Relaxed structures from a DFT study of these cases:
- tricarbonyl(trimethylenemethane)ruthenium adsorbed on a full inhibitor layer of octylphosphonic acid (bound by OctPO3H2 + NH2* → PC8H18O3* + NH3; 4.3 per nm²) on amorphous Si3N4 with 4.3 NH2 and 4.3 NH per nm²
- the reaction [C8H17O3P]* + Ru(tmm)(CO)3 → [C8H17O3P]Ru(tmm)(CO)2* + CO (Ru(tmm)(CO)3 = tricarbonyl(trimethylenemethane)ruthenium) at a full inhibitor layer of octylphosphonic acid (bound by OctPO3H2 + NH2* → PC8H18O3* + NH3; 4.3 per nm²) on amorphous Si3N4 with 4.3 NH2 and 4.3 NH per nm²
- the reaction N-H* + Ru(tmm)(CO)3 → N-Ru(CO)3(tmm·H)* (Ru(tmm)(CO)3 = tricarbonyl(trimethylenemethane)ruthenium) at a full inhibitor layer of octylphosphonic acid (bound by OctPO3H2 + NH2* → PC8H18O3* + NH3; 4.3 per nm²) on amorphous Si3N4 with 4.3 NH2 and 4.3 NH per nm²
- the reaction Ru(tmm)(CO)3 → Ru(tmm)(CO)2* + CO (Ru(tmm)(CO)3 = tricarbonyl(trimethylenemethane)ruthenium) at a full inhibitor layer of octylphosphonic acid (bound by OctPO3H2 + NH2* → PC8H18O3* + NH3; 4.3 per nm²) on amorphous Si3N4 with 4.3 NH2 and 4.3 NH per nm²
- tricarbonyl(trimethylenemethane)ruthenium adsorbed on a full inhibitor layer of octylphosphonic acid (bound by OctPO3H2 + NH2* → PC8H18O3* + NH3; 4.3 per nm²), less one molecule per cell, on amorphous Si3N4 with 4.3 NH2 and 4.3 NH per nm²
- the reaction [C8H18O3P]* + Ru(tmm)(CO)3 → [C8H18O3P]Ru(tmm)(CO)2* + CO (Ru(tmm)(CO)3 = tricarbonyl(trimethylenemethane)ruthenium) at a full inhibitor layer of octylphosphonic acid (bound by OctPO3H2 + NH2* → PC8H18O3* + NH3; 4.3 per nm²), less one molecule per cell, on amorphous Si3N4 with 4.3 NH2 and 4.3 NH per nm²
- the reaction N-H* + Ru(tmm)(CO)3 → N-Ru(CO)3(tmm·H)* (Ru(tmm)(CO)3 = tricarbonyl(trimethylenemethane)ruthenium) at a full inhibitor layer of octylphosphonic acid (bound by OctPO3H2 + NH2* → PC8H18O3* + NH3; 4.3 per nm²), less one molecule per cell, on amorphous Si3N4 with 4.3 NH2 and 4.3 NH per nm²
- the reaction Ru(tmm)(CO)3 → Ru(tmm)(CO)2* + CO (Ru(tmm)(CO)3 = tricarbonyl(trimethylenemethane)ruthenium) at a full inhibitor layer of octylphosphonic acid (bound by OctPO3H2 + NH2* → PC8H18O3* + NH3; 4.3 per nm²), less one molecule per cell, on amorphous Si3N4 with 4.3 NH2 and 4.3 NH per nm²

They can include metastable forms and reference structures, such as a clean host or a free molecule. Learned potentials proposed many of the starting structures, and made any amorphous part.

A slab (C39H98N42O15P4RuSi31), relaxed in r2SCAN+rVV10 with the first 39 atoms held:
230
Lattice="10.7284 0 0 0.5929 10.8538 0 0 0 35" pbc="T T F"
H 2.188 4.547 6
H 5.754 2.33 6.18
H 10.494 4.261 6.169
H 3.997 7.335 6.398
H 6.981 8.052 6.418
H 3.483 2.948 6.589
H 6.258 10.457 6.727
H 5.228 4.859 6.786
Si 1.007 4.577 6.898
H 1.956 8.568 7.009
H 10.335 1.802 7.178
N 3.734 6.919 7.282
Si 5.192 1.868 7.478
N 3.711 2.662 7.536
N 8.811 6.255 7.483
H 2.967 10.382 7.474
N 5.474 0.144 7.553
H 8.732 0.884 7.606
H 11.187 8.916 7.608
N 0.959 6.191 7.706
Si 7.428 7.49 7.714
N 8.138 0.096 7.828
Si 4.791 5.75 7.882
Si 2.231 7.385 7.867
N 10.335 8.554 8.019
N 1.193 3.546 8.275
Si 10.277 6.88 8.401
N 3.258 10.443 8.433
Si 10.619 2.415 8.501
N 6.178 6.616 8.522
Si 6.697 0.455 8.707
N 6.376 2.136 8.839
Si 2.889 3.427 8.774
Si 9.291 9.658 8.783
Si 8.696 4.95 8.914
N 7.897 8.588 8.904
N 9.094 3.269 8.985
N 3.942 4.813 9.137
N 2.371 7.853 9.543
Si 2.255 0.791 9.621
N 0.537 1.148 9.562
Si 3.484 9.255 9.629
N 9.802 5.96 9.793
Si 7.483 3.038 9.853
N 7.275 4.748 9.887
N 3.084 2.252 9.989
N 4.978 8.652 10.036
Si 6.636 8.916 10.035
Si 6.417 6.201 10.214
N 7.095 10.529 10.333
N 9.629 10.543 10.309
Si 3.944 5.067 10.833
N 3.379 10.536 10.827
Si 10.49 0.322 10.893
Si 1.984 7.033 11.077
N 7.017 7.594 11.102
N 2.303 5.321 11.246
N 4.999 6.289 11.206
N 7.744 2.502 11.494
Si 10.031 5.752 11.464
Si 8.405 10.335 11.502
Si 3.669 2.451 11.611
N 4.677 3.78 11.644
Si 4.721 7.928 11.645
N 0.924 9.719 11.594
N 0.399 7.063 11.727
N 10.533 4.133 11.867
N 3.023 7.977 12.12
N 4.742 1.241 12.158
N 10.463 1.39 12.277
Si 9.394 2.806 12.34
Si 10.606 8.571 12.31
N 8.951 8.852 12.331
Si 4.376 10.706 12.268
Si 1.462 4.256 12.358
Si 6.429 1.735 12.537
N 2.218 2.704 12.549
N 8.743 6.05 12.542
Si 7.903 7.504 12.54
H 4.811 4.136 12.604
N 5.231 9.268 12.646
Si 2.183 9.386 12.701
N 7.369 0.363 12.867
Si 1.272 1.42 13.202
H 8.556 5.314 13.225
N 2.895 10.834 13.306
H 5.427 9.128 13.635
N 0.881 8.707 13.832
H 7.923 10.783 13.781
N 8.949 3.321 13.903
O 1.525 4.978 13.864
O 4.081 5.246 13.909
O 7.013 7.569 13.902
O 6.2 2.553 13.959
H 1.08 7.83 14.304
H 8.131 2.96 14.37
H 9.704 3.509 14.549
H 0.656 9.431 14.577
O 0.838 1.83 14.739
P 2.865 5.156 14.75
H 2.804 7.463 15.034
O 4.067 1.867 15.207
P 5.585 1.895 15.318
H 9.394 7.605 15.285
H 8.956 9.318 15.262
O 6.236 0.554 15.522
H 3.367 3.151 15.502
P 7.088 7.806 15.49
C 2.556 6.634 15.705
O 6.073 8.987 15.697
H 6.389 9.959 15.659
O 2.866 4.001 15.789
C 8.775 8.368 15.776
O 11.291 10.503 15.755
P 0.695 0.916 16.039
H 2.91 1.077 16.042
H 1.495 6.697 15.98
H 5.646 4.068 16.236
O 6.748 6.59 16.239
O 2.144 0.725 16.588
C 6.052 3.101 16.556
H 7.141 3.214 16.556
H 0.511 3.854 16.58
H 4.481 6.541 16.67
H 9.507 2.015 16.847
C 3.44 6.745 16.942
H 3.655 8.89 16.86
C 10.533 1.921 17.221
C 9.165 8.485 17.251
H 10.255 8.584 17.3
H 8.736 10.586 17.346
C 0.45 3.274 17.505
C 3.351 8.124 17.581
H 3.14 5.98 17.662
H 1.485 3.109 17.813
H 8.895 7.56 17.773
H 4.521 2.3 17.861
C 5.535 2.707 17.948
H 2.311 8.347 17.855
C 8.541 9.689 17.946
H 7.45 9.582 17.987
H 10.478 1.317 18.135
H 7.119 5.024 18.119
H 0.631 5.996 18.099
H 9.474 4.397 18.21
H 6.159 1.899 18.344
H 5.27 7.967 18.511
C 10.462 4.092 18.57
H 4.75 4.601 18.585
C 4.238 8.185 18.811
C 5.503 3.88 18.927
C 0.543 5.323 18.963
H 4.606 10.308 18.986
C 6.831 4.612 19.09
H 1.568 5.009 19.206
H 10.18 9.95 19.313
H 7.607 3.895 19.387
C 9.084 9.883 19.354
H 8.202 1.159 19.472
H 10.289 3.473 19.461
H 3.944 7.37 19.487
C 4.195 9.49 19.591
H 0.743 8.058 19.735
H 7.464 6.546 19.834
H 3.153 9.76 19.802
H 5.158 3.507 19.9
H 9.674 6.397 19.94
H 8.858 8.993 19.957
H 6.845 0.218 20.063
C 7.942 0.264 20.053
C 6.763 5.75 20.114
C 10.705 6.087 20.149
H 5.771 6.211 20.062
O 1.607 1.837 20.306
C 0.811 7.304 20.528
H 1.87 7.018 20.57
H 6.01 9.109 20.689
C 4.96 9.354 20.9
H 10.648 5.408 21.007
H 3.509 4.948 21.192
H 4.741 0.579 21.314
C 1.787 2.346 21.317
H 4.564 8.484 21.442
C 8.45 0.421 21.479
H 9.547 0.447 21.479
H 1.303 9.866 21.485
H 8.089 5.011 21.644
C 7.043 5.331 21.552
H 8.303 2.557 21.662
H 6.438 4.454 21.811
H 10.091 8.255 21.8
C 4.894 10.563 21.818
H 4.754 2.948 21.945
C 11.135 7.926 21.857
H 3.844 10.818 22.001
H 6.829 1.702 22.06
H 8.765 10.385 22.06
C 7.919 1.667 22.174
C 3.13 5.051 22.203
H 7.366 7.321 22.3
C 1.296 9.094 22.26
H 2.592 5.965 22.423
H 5.716 6.76 22.438
H 2.332 8.768 22.399
C 6.758 6.443 22.553
H 0.43 7.156 22.638
C 4.361 3.11 22.94
Ru 2.129 3.197 22.998
H 6.652 10.063 22.985
C 5.597 10.304 23.143
H 0.964 9.557 23.19
C 0.398 3.955 23.276
C 3.815 4.389 23.267
O 10.121 4.462 23.483
C 8.276 1.721 23.652
H 4.806 2.517 23.728
H 5.142 9.454 23.659
H 4.955 0.308 23.816
H 9.358 1.654 23.795
C 7.011 6.04 23.999
C 1.888 1.633 24.072
H 7.938 2.65 24.116
H 7.823 0.885 24.191
H 8.054 5.766 24.156
H 6.398 5.177 24.273
C 3.167 4.454 24.54
O 1.789 0.7 24.727
H 6.767 6.852 24.689
H 2.63 5.356 24.806
H 3.579 3.884 25.364

A slab (C32H92N42O12P4Si31), relaxed in r2SCAN+rVV10 with the first 39 atoms held:
213
Lattice="10.7284 0 0 0.5929 10.8538 0 0 0 32.5" pbc="T T F"
H 2.188 4.547 6
H 5.754 2.33 6.18
H 10.494 4.261 6.169
H 3.997 7.335 6.398
H 6.981 8.052 6.418
H 3.483 2.948 6.589
H 6.258 10.457 6.727
H 5.228 4.859 6.786
Si 1.007 4.577 6.898
H 1.956 8.568 7.009
H 10.335 1.802 7.179
N 3.734 6.919 7.282
Si 5.192 1.868 7.478
N 3.711 2.662 7.536
N 8.811 6.255 7.483
H 2.967 10.382 7.474
N 5.474 0.144 7.553
H 8.732 0.884 7.606
H 11.187 8.916 7.608
N 0.959 6.191 7.706
Si 7.428 7.49 7.714
N 8.138 0.096 7.828
Si 4.791 5.75 7.882
Si 2.231 7.385 7.867
N 10.335 8.554 8.019
N 1.193 3.546 8.275
Si 10.277 6.88 8.401
N 3.258 10.443 8.433
Si 10.619 2.415 8.501
N 6.178 6.616 8.522
Si 6.697 0.455 8.707
N 6.376 2.136 8.839
Si 2.889 3.427 8.774
Si 9.291 9.658 8.783
Si 8.696 4.95 8.914
N 7.897 8.588 8.904
N 9.094 3.269 8.985
N 3.942 4.813 9.137
N 2.371 7.853 9.543
Si 2.255 0.791 9.621
N 0.537 1.148 9.562
Si 3.484 9.255 9.629
N 9.802 5.96 9.793
Si 7.484 3.038 9.852
N 7.274 4.748 9.886
N 3.083 2.252 9.99
N 4.978 8.652 10.036
Si 6.636 8.916 10.034
Si 6.417 6.201 10.214
N 7.095 10.529 10.333
N 9.628 10.543 10.309
Si 3.944 5.068 10.833
N 3.379 10.536 10.827
Si 10.49 0.322 10.892
Si 1.984 7.033 11.078
N 7.018 7.594 11.1
N 2.303 5.322 11.249
N 4.999 6.289 11.207
N 7.745 2.502 11.493
Si 10.032 5.752 11.464
Si 8.405 10.335 11.502
Si 3.668 2.452 11.612
N 4.675 3.782 11.647
Si 4.721 7.929 11.645
N 0.924 9.719 11.593
N 0.399 7.064 11.727
N 10.535 4.134 11.868
N 3.023 7.978 12.12
N 4.741 1.242 12.157
N 10.463 1.39 12.278
Si 9.395 2.807 12.339
Si 10.605 8.571 12.31
N 8.95 8.852 12.332
Si 4.376 10.706 12.267
Si 1.463 4.258 12.362
Si 6.428 1.737 12.534
N 8.743 6.049 12.541
Si 7.902 7.503 12.539
N 2.218 2.705 12.55
H 4.81 4.137 12.607
N 5.231 9.269 12.645
Si 2.182 9.386 12.701
N 7.366 0.364 12.867
Si 1.271 1.421 13.201
H 8.562 5.316 13.229
N 2.894 10.835 13.306
H 5.431 9.133 13.635
N 0.879 8.708 13.831
H 7.93 10.787 13.782
N 8.952 3.316 13.905
O 1.527 4.977 13.869
O 4.081 5.243 13.93
O 7.009 7.562 13.899
O 6.201 2.561 13.951
H 1.076 7.831 14.303
H 8.133 2.952 14.368
H 9.711 3.478 14.554
H 0.657 9.433 14.577
O 0.838 1.831 14.742
P 2.861 5.154 14.764
H 2.775 7.453 15.025
O 4.071 1.872 15.199
H 8.976 9.297 15.247
P 5.589 1.918 15.316
H 9.377 7.576 15.286
O 6.254 0.588 15.543
H 3.361 3.153 15.511
P 7.077 7.827 15.482
H 6.409 10.003 15.643
C 2.536 6.635 15.712
O 6.083 9.031 15.658
O 2.855 3.998 15.803
C 8.774 8.356 15.769
O 0.573 10.499 15.751
P 0.72 0.903 16.034
H 2.94 1.068 16.008
H 1.472 6.688 15.977
H 5.647 4.11 16.182
O 6.704 6.632 16.247
C 6.042 3.15 16.532
H 7.131 3.254 16.541
O 2.177 0.696 16.55
H 0.525 3.856 16.715
H 4.453 6.584 16.703
H 3.617 8.931 16.72
H 9.56 2.002 16.917
C 3.41 6.802 16.952
C 9.167 8.481 17.243
C 10.593 1.881 17.262
H 10.259 8.549 17.292
H 8.79 10.589 17.276
C 3.312 8.221 17.497
C 0.525 3.213 17.6
H 3.099 6.08 17.712
H 2.266 8.462 17.737
H 4.486 2.413 17.845
H 1.58 3.039 17.831
H 8.869 7.574 17.78
C 5.507 2.802 17.93
C 8.579 9.718 17.908
H 7.159 5.04 18.011
H 7.485 9.641 17.96
H 10.545 1.234 18.147
H 0.674 5.88 18.255
H 6.112 1.992 18.351
H 9.566 4.205 18.509
H 4.769 4.734 18.497
H 5.213 8.141 18.472
H 4.583 10.524 18.566
C 4.182 8.414 18.727
C 10.6 3.948 18.762
C 5.497 4.006 18.872
C 6.847 4.701 19.002
C 0.641 5.212 19.127
H 8.342 1.244 19.218
H 1.684 4.943 19.339
C 4.157 9.824 19.296
H 10.235 9.947 19.263
C 9.136 9.96 19.303
H 7.593 3.977 19.353
H 3.115 10.142 19.443
H 3.862 7.708 19.506
H 10.552 3.286 19.637
H 7.589 6.63 19.628
H 5.869 6.434 19.819
H 0.997 7.859 19.832
C 8.073 0.425 19.9
H 5.139 3.681 19.856
C 6.823 5.91 19.94
H 6.978 0.429 19.951
H 8.85 9.132 19.965
H 9.781 6.304 20.092
C 10.803 5.976 20.316
H 5.942 9.588 20.478
H 4.807 1.162 20.563
C 4.904 9.922 20.618
C 0.927 7.18 20.693
H 1.954 6.845 20.893
H 8.637 2.859 21.13
C 4.304 0.459 21.238
H 10.725 5.301 21.179
C 8.639 0.723 21.28
H 9.734 0.664 21.251
H 3.268 0.811 21.321
H 4.46 9.214 21.329
C 7.04 5.584 21.411
H 1.422 9.807 21.413
H 8.023 5.112 21.534
H 7.134 2.194 21.723
H 10.125 8.309 21.695
C 8.224 2.095 21.796
H 6.304 4.843 21.751
H 7.654 7.579 21.912
C 11.141 7.952 21.9
H 8.912 10.799 21.985
H 5.965 7.258 22.228
C 6.965 6.818 22.302
C 1.308 9.129 22.263
H 2.307 8.787 22.544
H 5.997 0.128 22.552
C 4.965 0.484 22.61
H 11.058 7.272 22.755
H 4.982 1.488 23.039
H 0.904 9.706 23.097
C 8.67 2.364 23.225
H 9.755 2.271 23.321
H 5.025 10.685 23.306
H 8.39 3.368 23.55
C 7.301 6.526 23.757
H 8.216 1.65 23.917
H 8.321 6.142 23.851
H 6.627 5.773 24.173
H 7.223 7.42 24.378

A slab (C32H92N42O12P4Si31), relaxed in r2SCAN+rVV10 with the first 39 atoms held:
213
Lattice="10.7284 0 0 0.5929 10.8538 0 0 0 32.5" pbc="T T F"
H 2.188 4.547 6
H 5.754 2.33 6.18
H 10.494 4.261 6.169
H 3.997 7.335 6.398
H 6.981 8.052 6.418
H 3.483 2.948 6.589
H 6.258 10.457 6.727
H 5.228 4.859 6.786
Si 1.007 4.577 6.898
H 1.956 8.568 7.009
H 10.335 1.802 7.179
N 3.734 6.919 7.282
Si 5.192 1.868 7.478
N 3.711 2.662 7.536
N 8.811 6.255 7.483
H 2.967 10.382 7.474
N 5.474 0.144 7.553
H 8.732 0.884 7.606
H 11.187 8.916 7.608
N 0.959 6.191 7.706
Si 7.428 7.49 7.714
N 8.138 0.096 7.828
Si 4.791 5.75 7.882
Si 2.231 7.385 7.867
N 10.335 8.554 8.019
N 1.193 3.546 8.275
Si 10.277 6.88 8.401
N 3.258 10.443 8.433
Si 10.619 2.415 8.501
N 6.178 6.616 8.522
Si 6.697 0.455 8.707
N 6.376 2.136 8.839
Si 2.889 3.427 8.774
Si 9.291 9.658 8.783
Si 8.696 4.95 8.914
N 7.897 8.588 8.904
N 9.094 3.269 8.985
N 3.942 4.813 9.137
N 2.371 7.853 9.543
Si 2.257 0.791 9.619
N 0.537 1.145 9.56
Si 3.485 9.255 9.628
Si 7.484 3.038 9.85
N 9.801 5.963 9.794
N 7.274 4.748 9.887
N 3.088 2.251 9.986
N 4.979 8.65 10.035
Si 6.637 8.916 10.035
Si 6.417 6.201 10.215
N 7.096 10.529 10.333
N 9.63 10.536 10.311
Si 3.943 5.07 10.834
N 3.381 10.536 10.823
Si 10.492 0.317 10.891
Si 1.982 7.037 11.082
N 7.019 7.594 11.101
N 5 6.29 11.213
N 2.304 5.326 11.257
N 7.747 2.499 11.488
Si 10.029 5.754 11.465
Si 8.405 10.335 11.504
Si 3.671 2.454 11.608
Si 4.722 7.931 11.645
N 0.924 9.716 11.601
N 4.673 3.787 11.651
N 0.398 7.065 11.735
N 10.53 4.132 11.855
N 3.024 7.978 12.126
N 4.745 1.243 12.151
N 10.465 1.388 12.273
Si 9.397 2.804 12.331
Si 10.603 8.572 12.32
N 8.947 8.852 12.34
Si 4.38 10.707 12.262
Si 1.457 4.255 12.358
Si 6.431 1.741 12.532
N 2.218 2.706 12.537
N 8.742 6.049 12.543
Si 7.897 7.502 12.544
H 4.798 4.131 12.617
N 5.237 9.27 12.642
Si 2.185 9.387 12.707
N 7.371 0.37 12.867
Si 1.279 1.419 13.189
H 8.546 5.308 13.217
N 2.902 10.834 13.3
H 5.432 9.136 13.633
N 0.88 8.72 13.847
H 7.925 10.793 13.782
O 6.199 2.572 13.945
N 8.96 3.327 13.894
O 1.48 4.962 13.873
O 6.997 7.548 13.9
O 4.034 5.131 14.02
H 1.074 7.848 14.33
H 8.183 2.925 14.397
H 9.729 3.554 14.509
H 0.645 9.45 14.58
O 0.872 1.834 14.725
P 2.785 5.085 14.813
H 2.756 7.387 15.089
O 4.054 1.869 15.175
H 8.984 9.258 15.197
P 5.571 1.918 15.296
H 9.363 7.533 15.273
O 6.238 0.585 15.51
P 7.074 7.82 15.485
H 3.26 3.106 15.554
H 6.417 10.011 15.631
C 8.779 8.333 15.746
O 6.095 9.034 15.662
O 2.699 3.915 15.841
C 2.501 6.569 15.77
O 11.243 10.564 15.767
P 0.734 0.929 16.03
H 2.95 1.016 15.981
H 1.444 6.653 16.052
H 5.565 4.072 16.265
O 6.694 6.633 16.26
O 2.187 0.619 16.506
H 10.179 2.794 16.598
C 5.997 3.11 16.56
H 7.081 3.255 16.593
H 4.426 6.385 16.73
H 3.795 8.778 16.73
C 3.407 6.684 16.996
C 10.67 2.032 17.211
C 9.203 8.49 17.207
H 10.297 8.535 17.228
H 8.781 10.594 17.17
C 3.442 8.112 17.524
H 9.866 1.456 17.673
H 0.524 4.74 17.689
H 4.476 2.153 17.769
H 3.055 5.994 17.77
H 8.904 7.601 17.774
H 2.427 8.45 17.778
C 5.452 2.629 17.914
H 1.864 2.746 17.933
C 8.666 9.756 17.866
H 7.589 9.664 18.058
H 6.114 1.849 18.304
C 0.827 2.705 18.271
H 6.846 5.159 18.449
H 4.978 10.291 18.44
H 5.339 7.841 18.484
C 0.364 4.124 18.585
H 4.536 4.45 18.581
C 4.352 8.251 18.734
H 10.012 4.14 18.777
C 5.29 3.742 18.941
H 10.483 10.121 18.941
H 1.232 6.761 19.039
H 8.44 1.329 19.114
H 0.821 2.096 19.182
C 4.499 9.686 19.221
C 9.407 10.065 19.159
C 6.565 4.505 19.283
H 7.39 3.795 19.427
H 3.503 10.126 19.368
H 3.96 7.632 19.553
H 2.18 4.566 19.651
C 8.374 0.502 19.833
C 1.103 4.741 19.766
H 4.883 3.3 19.859
C 0.856 6.236 19.927
H 9.291 9.226 19.856
H 10.505 6.434 19.958
H 7.314 0.437 20.103
H 7.744 6.943 20.136
H 5.155 1.027 20.405
H 5.498 5.964 20.445
H 1.89 8.782 20.386
H 6.317 9.437 20.353
C 5.287 9.784 20.52
C 6.385 5.327 20.553
H 0.809 4.219 20.686
H 10.264 0.758 20.836
H 9.191 2.981 20.785
C 7.575 6.197 20.925
H 8.484 5.581 20.965
C 4.715 0.327 21.124
C 9.194 0.857 21.068
H 2.573 6.539 21.193
C 1.512 6.821 21.172
H 11.067 8.619 21.176
H 3.682 0.663 21.276
C 1.393 8.338 21.256
H 4.854 9.089 21.251
H 6.166 4.645 21.387
C 8.922 2.269 21.574
H 7.844 2.393 21.738
H 8.995 0.132 21.867
H 8.623 8.638 21.889
H 1.063 6.367 22.065
H 6.447 7.467 22.239
H 6.513 0.07 22.312
C 7.385 6.901 22.264
C 5.474 0.387 22.442
C 1.975 8.915 22.538
H 9.484 7.299 22.646
C 8.531 7.835 22.624
H 3.029 8.646 22.649
H 1.906 10.005 22.556
H 10.76 2.496 22.7
C 9.682 2.607 22.847
H 5.483 1.395 22.861
H 7.264 6.145 23.048
H 9.494 3.634 23.167
H 5.614 10.575 23.181
H 1.445 8.534 23.414
H 8.385 8.298 23.602
H 9.393 1.943 23.665
